Computed values

When Mo3Ni2AgAl15 in Cm is calculated with SevenNet-0 (machine-learned potential), the lowest ω_opt(Γ) (< 0 if imaginary) is 29.45 cm-1.
We ran PET-OMat-S (machine-learned potential) on Ta2W3Al2 in R-3m and found that its lowest ω_opt(Γ) (< 0 if imaginary) is 92.82 cm-1.
We ran SevenNet-0 (machine-learned potential) on SnP2 in Pa-3 and found that its lowest ω_opt(Γ) (< 0 if imaginary) is 55.21 cm-1.
We ran SevenNet-l3i5 (machine-learned potential) on C40 CrSi2 in P6222 (+1% uniaxial strain along [0001], other dimensions held) and found that its lowest ω_opt(Γ) (< 0 if imaginary) is 124.9 cm-1.
When perfluoronaphthalene (C10F8) is calculated with r2SCAN+D3(BJ), the lowest ω_opt(Γ) (< 0 if imaginary) is 24.26 cm-1.
We ran MACE-MPA-0 (machine-learned potential) on Ni2TiO4 in Fd-3m and found that its lowest ω_opt(Γ) (< 0 if imaginary) is 148.3 cm-1.
We ran DFT-HSE06 on HfTaGe in I4/mmm and found that its lowest ω_opt(Γ) (< 0 if imaginary) is 96.46 cm-1.
When Co3Cd2 in P4/mmm is calculated with SevenNet-0 (machine-learned potential) (remark: doubtful: it relaxed to a cell whose proportions differ from the given one's by over 8%), the lowest ω_opt(Γ) (< 0 if imaginary) is 40.52 cm-1.